r2SCAN meta-GGA gives MgZnPI (P3m1) (remark: doubtful) a directional harmonic mean hole mass ⟨1/mh*⟩⁻¹ of 0.584 m_0.
PBE+SOC predicts that CsLiSO (P3m1) (with the lattice vectors of RbLiSO) (remark: doubtful) has a directional harmonic mean hole mass ⟨1/mh*⟩⁻¹ of 4.401 m_0.
GFN1-xTB (tight binding) predicts that h-boron nitride (P = 1.5 GPa) (remark: doubtful) has a directional harmonic mean hole mass ⟨1/mh*⟩⁻¹ of 1.183 m_0.
rev-vdW-DF2 gives cubic potassium niobate (uniaxial strain ε = -1.6% along [111]) (remark: doubtful) a directional harmonic mean hole mass ⟨1/mh*⟩⁻¹ of 1.472 m_0.
rev-vdW-DF2 gives AlB3N4 (Pm) (uniaxial strain ε = +1% along [100]) a directional harmonic mean hole mass ⟨1/mh*⟩⁻¹ of 0.952 m_0, an E_strained − E_unstrained of 0.864 meV per atom and a uniaxial tensile stress (negative in compression) of 3.853 GPa.
WC predicts that In2GaP3 (I-4m2) (-2% biaxial strain in the (110) plane) has a directional harmonic mean hole mass ⟨1/mh*⟩⁻¹ of 0.150 m_0.
PBE+D3 gives LiGaGe-type lithium zinc antimonide (P = 1.5 GPa) (remark: doubtful: the gap is so narrow that the bands may be inverted) a directional harmonic mean hole mass ⟨1/mh*⟩⁻¹ of 0.128 m_0.
DFT (PBEsol) predicts that ordered Li2Si0.5Ge0.5O3 (Cm) (uniaxial strain ε = -2.4% along [001]) has a directional harmonic mean hole mass ⟨1/mh*⟩⁻¹ of 2.257 m_0, an E_strained − E_unstrained of 2.092 meV per atom and a uniaxial tensile stress (negative in compression) of -2.401 GPa.